Within B3LYP-D4/C-PCM, the first transition state in the aqueous cleavage of the Ge-N bond of Ge(OH)3-NHGe(OH)3 (a cluster model of the oxidised surface of a nitride of Ge) by acid hydrolysis with H3O⁺ (3 further explicit waters, etchant at 1 mol/L, associative path; at this point: Ge-O forms) is found to have a length of the Ge–N bond to the leaving group of 1.957 Å, an imaginary frequency magnitude of 70 cm⁻¹, a r(Ge–O, forming) of 2.776 Å and a bond angle between the attacking and departing groups of 168 deg.
Within r²SCAN, B at the Σ17 (530)[001] symmetric tilt grain boundary in bcc Mo (interstitial, 1.15 solute atoms per nm²) is found to have a closest B-Mo approach of 2.21 Å, a QTAIM (Bader) atomic charge of the B solute of -1.08 e and a grain boundary expansion relative to the clean boundary, measured along the boundary normal of 0.05 Å.
Within r2SCAN + spin-orbit coupling, ZrRuSi (P-62m) (r2SCAN structure) is found to have a mean Fermi velocity v_F of 5.08 ×10⁵ m/s.
gaseous GaCpCl2⁺ (doublet, rearranged, cation of: dichloro(cyclopentadienyl)gallium) was studied in ωB97X-D3(BJ), where its zero-point vibrational energy equals 2.337 eV.